Calculated properties

| compound | space group | case | theory | remark | result |
|---|---|---|---|---|---|
| orthorhombic ordered InAs0.8Sb0.2 | Imm2, no. 44 | (1 0 0) surface, t_film = 4.4 Å | r2SCAN meta-GGA | - | average nearest-neighbour interatomic distance 2.613 Å; geometric slab thickness excluding atomic radii 3.424 Å; min. internuclear distance 2.590 Å |
| orthorhombic TiTaPtAl3 | Amm2, no. 38 | Au substitutional on Pt, 1 in every 6 substituted | r2SCAN meta-GGA | - | a-axis lattice constant 3.885 Å; b-axis length 3.889 Å; lattice parameter c 12.44 Å; mean distance between the dopant and its 12 nearest neighbours 2.833 Å; relative change in volume per atom 0.484 % |
| monoclinic V3S4 (trivanadium tetrasulfide) | C2/m, no. 12 | - | HSE06 hybrid DFT | not the ground state | magnetic moment 0.30 μB/atom |
| rhombohedral Mn2AuN | R-3m, no. 166 | (11-20) surface, t_film = 8.6 Å | PET-OMat-S (machine-learned potential) | - | γ_surf 1.42 J m-2 |
| orthorhombic CaLa2Pt2PdSn3 | Amm2, no. 38 | - | r2SCAN meta-GGA | - | a-axis lattice constant 4.190 Å; b-axis length 13.22 Å; lattice parameter c 7.577 Å; density ρ 9.265 g/cm3; average nearest-neighbour interatomic distance 2.920 Å; min. internuclear distance 2.813 Å |
| tetragonal Sc5SiS4 | I4/m, no. 87 | (1 1 0) surface, t_film = 5.8 Å | MACE-MPA-0 (machine-learned potential) | - | γ_surf 0.79 J m-2 |
| monoclinic ordered MoS0.5Te1.5 | C2/m, no. 12 | two-dimensional structure, 4L | r2SCAN+rVV10 | - | cleavage energy 0.40 J m-2 |
| trigonal ordered Ga0.5Al0.5Te0.375Se0.625 | P3m1, no. 156 | P substitutional on Te (site 1 of 3), 1 in every 9 substituted | rVV10 | doubtful: the moment doesn't fit the electron count, so bands are partly filled on this k-mesh | total spin magnetic moment of the cell 0.646 Bohr magnetons; maximum site-projected spin moment 0.109 Bohr magnetons |
| YTiGe | I4/mmm | - | DFT-LDA | - | magnetic moment 0.00 μB/atom |
| orthorhombic Fe5B2 | Cmmm, no. 65 | (1 0 0) surface, t_film = 7.2 Å | SOGGA | - | electron work function 4.30 eV |
| tetragonal CaFe2Si2 | I4/mmm, no. 139 | (1 0 1) surface, t_film = 10.8 Å | r2SCAN meta-GGA | - | electronic DOS in a window of about ±0.2 eV centered on the Fermi energy 0.344 states/eV per atom; electron spin polarization in an energy window around EF 27.95 %; maximum site-projected spin moment 2.270 Bohr magnetons |
| monoclinic HfTi2S6 | C2/m, no. 12 | - | r2SCAN+D3(BJ) | - | mean interatomic distance between titanium and its 6 nearest neighbouring atoms 2.431 Å |
| cubic FeAl2 | Fd-3m, no. 227 | neutral Fe monovacancy, supercell of 24 atoms | HSE12s | - | electronic DOS in a window of about ±0.4 eV centered on the Fermi energy 0.360 states/eV per atom; electron spin polarization in an energy window around EF -7.27 %; total spin magnetic moment of the cell 14.81 Bohr magnetons; maximum site-projected spin moment 3.016 Bohr magnetons |
| tetragonal MoCu4 | I4/mmm, no. 139 | (1 1 0) surface, t_film = 3.6 Å | r2SCAN meta-GGA | - | electron work function 4.54 eV |
| chalcopyrite copper indium diselenide | - | Bi substitutional on In, 1 in every 8 substituted | BEEF-vdW | doubtful: it includes the strain energy of another functional's geometry | substitution energy E_sub 1.12 eV |
| Cs2MgCl4 | I4/mmm | - | MACE-MPA-0+D3(BJ) (machine-learned potential) | - | C44 5.00 GPa; isotropic Poisson ratio (VRH) 0.312; longitudinal wave speed cL in a polycrystal 3.257 km/s; polycrystalline shear wave velocity 1.703 km/s; θD from elastic constants 179.7 K |
| tetragonal Zr3Fe2Rh | P4/mmm, no. 123 | (1 0 1) surface, t_film = 12.0 Å | r2SCAN meta-GGA | - | computed Eg 0.00 eV |
| Fe2NiTe2 | - | Ga substitutional on Fe in a sheet, 1 in every 8 substituted | DFT-LDA | doubtful | total spin magnetic moment of the cell 16.36 Bohr magnetons |
| tetragonal Lu2MoO6 | I-42m, no. 121 | (1 0 1) surface, t_film = 7.7 Å | r2SCAN+rVV10 | - | valence band maximum below the vacuum level 6.71 eV |
| cubic ScZrRu2 | Fm-3m, no. 225 | neutral Ru on the Zr site, 32-atom supercell, referenced to the pure elements | HSE06 hybrid DFT | doubtful: it includes the strain energy of another functional's geometry | formation enthalpy 2.97 eV |
| tetragonal LaRhGa3 | I4mm, no. 107 | (1 0 0) surface, t_film = 4.3 Å | r2SCAN+SOC | - | electron work function 3.96 eV |
| La2Cu2P3 | P-1 | S substituting for P (8-fold site), 1 in 12 | HSE06 hybrid DFT | doubtful: it includes the strain energy of another functional's geometry | substitution energy E_sub -0.45 eV |
| Mg3Ga13 | Amm2 | - | r2SCAN meta-GGA | doubtful | electronic DOS in a window of about ±0.4 eV centered on the Fermi energy 0.384 states/eV per atom |
| monoclinic Au4In | C2/m, no. 12 | neutral In monovacancy, 30-atom simulation cell, In-rich chemical potentials | SevenNet-l3i5 (machine-learned potential) | - | formation enthalpy 0.92 eV |